First-principles data

We ran r²SCAN on HSE06 geometries on Au on Si's site next to interstitial Cr in diamond cubic Si [Fd-3m] (charge -1, spin 2, about Cs symmetry) (remark: sensitive to the k-mesh) and found that its net spin on all the Au atoms is -0.10 electrons, its net spin on all the Cr atoms is 3.45 electrons and its net spin on all the Si atoms is 0.65 electrons.